Computed values

## Ca3Mn2O7 [Cmcm], -3.6% biaxial strain in the (001) plane, other dimensions held
PBEsol results
remark: doubtful
strain energy per atom: 41.73 meV atom⁻¹

## 39R-silicon carbide [R3m], (11-20) biaxial strain, ε = +3%
PBEsol results
strain energy per atom: 30.08 meV atom⁻¹
average in-plane stress (tensile positive): 15.14 GPa